DFT results

Q: What does DFT-r2SCAN give for rhombohedral CdZn3S2Se2 in R3m, rhombohedral (+1.2% biaxial strain in the (11-20) plane)?
A: The strain energy is 2.432 meV per atom and the average in-plane stress (tensile positive) is 1.432 GPa.

Q: What does DFT-r2SCAN give for orthorhombic tin silicide SnSi11 in C222, orthorhombic (+1.6% biaxial strain in the (001) plane) (remark: doubtful)?
A: The strain energy is 5.358 meV per atom.

Task: estimate the PET-OMAD-S+D3(BJ) (machine-learned potential) result for tetragonal copper zinc tin sulphide in I-4, tetragonal (+4.5% uniaxial strain along [100], other dimensions held).
Answer: strain energy 11.77 meV per atom and uniaxial stress (tension positive) 4.372 GPa

Q: What does EAM (force field) give for rhombohedral intermetallic TaWCo3Cu in R3m, rhombohedral (+1% biaxial strain in the (0001) plane, other dimensions held)?
A: The strain energy is 3.613 meV per atom and the average in-plane stress (tensile positive) is 4.368 GPa.

Q: What does DFT-PBE give for CuAu-ordered Ga0.5Al0.5N (-0.5% biaxial strain in the (110) plane)?
A: The strain energy is 0.491 meV per atom and the average in-plane stress (tensile positive) is -1.336 GPa.

Task: estimate the GFN1-xTB (tight binding) result for cubic ordered Si0.125Ge0.875 in P-43m, cubic (-1% biaxial strain in the (110) plane).
Answer: strain energy 2.031 meV per atom and average in-plane stress (tensile positive) -1.344 GPa

Task: estimate the DFT-PBEsol result for tetragonal intermetallic MgSc2Ga2 in P4/mbm, tetragonal (+1.5% biaxial strain in the (001) plane) (remark: doubtful).
Answer: strain energy 1.622 meV per atom

Task: estimate the DFT-PBEsol result for a freestanding sheet of BO2N (+1% uniaxial strain in its plane, at right angles to a shortest lattice vector).
Answer: strain energy 0.454 meV per atom and uniaxial stress (tension positive) 1.323 N/m

Q: What does RPBE give for orthorhombic barium metasilicate in Amm2, orthorhombic (+1% biaxial strain in the (001) plane)?
A: The strain energy is 1.790 meV per atom and the average in-plane stress (tensile positive) is 2.003 GPa.

Q: What does rev-vdW-DF2 give for orthorhombic BC2N in P2221, orthorhombic (-2.4% biaxial strain in the (010) plane) (remark: doubtful: it includes the strain energy of another functional's geometry)?
A: The strain energy is 30.31 meV per atom.

Task: estimate the GFN1-xTB (tight binding) result for monoclinic gallium aluminum phosphide GaAl5P6 in Cm, monoclinic (+1% biaxial strain in the (100) plane).
Answer: strain energy 1.352 meV per atom and average in-plane stress (tensile positive) 0.980 GPa

Task: estimate the DFT-PBE result for monoclinic Cu2In2Se3S in C2, monoclinic (+0.8% uniaxial strain along [010]).
Answer: strain energy 0.074 meV per atom

Task: estimate the DFT-PBE result for cubic KSF (+3% biaxial strain in the (001) plane, other dimensions held).
Answer: strain energy 3.580 meV per atom and average in-plane stress (tensile positive) 1.121 GPa

Task: estimate the MACE-MPA-0 (machine-learned potential) result for beta-trilithium nitride in P63/mmc, hexagonal (+2.25% biaxial strain in the (10-10) plane, other dimensions held).
Answer: strain energy 4.209 meV per atom and average in-plane stress (tensile positive) 3.115 GPa

Q: What does PET-OMat-S+D3(BJ) (machine-learned potential) give for trigonal Mo2S2SeTe in P3m1, trigonal (+2.4% biaxial strain in the (0001) plane, other dimensions held)?
A: The strain energy is 15.34 meV per atom and the average in-plane stress (tensile positive) is 5.040 GPa.

Task: estimate the rev-vdW-DF2 result for hexagonal boron nitride (+3% biaxial strain in the (0001) plane, other dimensions held).
Answer: strain energy 49.79 meV per atom and average in-plane stress (tensile positive) 28.11 GPa

Task: estimate the PET-MAD-S 1.6+D3(BJ) (machine-learned potential) result for Ag4ClI3 in P3m1 (+2% uniaxial strain along [11-20], other dimensions held).
Answer: strain energy 1.057 meV per atom and uniaxial stress (tension positive) 0.578 GPa

Task: estimate the PET-OMat-S (machine-learned potential) result for rhombohedral zinc germanide Zn5Ge in R32, rhombohedral (+0.75% biaxial strain in the (0001) plane) (remark: doubtful: it relaxed to a cell whose proportions differ from the given one's by over 8%).
Answer: strain energy 0.294 meV per atom and average in-plane stress (tensile positive) 0.272 GPa

Task: estimate the DFT-PBEsol result for orthorhombic zirconium tin oxide ZrSnO4 in Cmmm, orthorhombic (-3% biaxial strain in the (010) plane, other dimensions held).
Answer: strain energy 45.08 meV per atom

Q: What does GFN1-xTB (tight binding) give for cubic ordered Sn0.875Ge0.125 in P-43m, cubic (+1.5% biaxial strain in the (110) plane, other dimensions held)?
A: The strain energy is 6.317 meV per atom and the average in-plane stress (tensile positive) is 1.937 GPa.

Q: What does DFT-PBE give for orthorhombic cobalt nickel silicide CoNi2Si6 in Immm, orthorhombic (+1.5% biaxial strain in the (001) plane) (remark: doubtful: it includes the strain energy of another functional's geometry)?
A: The strain energy is -2.219 meV per atom.

Task: estimate the DFT-PBEsol result for monoclinic sodium lithium fluoride NaLi2F3 in P2/m, monoclinic (+1% biaxial strain in the (010) plane, other dimensions held).
Answer: strain energy 0.395 meV per atom and average in-plane stress (tensile positive) 1.461 GPa

Task: estimate the DFT (LDA) result for trigonal Al3SbAs2 in P3m1, trigonal (-4.5% biaxial strain in the (0001) plane).
Answer: strain energy 49.12 meV per atom and average in-plane stress (tensile positive) -7.670 GPa

Q: What does CHGNet 0.3.0 (machine-learned potential) give for tetragonal zirconium vanadium nitride ZrVN2 in P4/mmm, tetragonal (+1.5% uniaxial strain along [110])?
A: The strain energy is 1.519 meV per atom and the uniaxial stress (tension positive) is 2.998 GPa.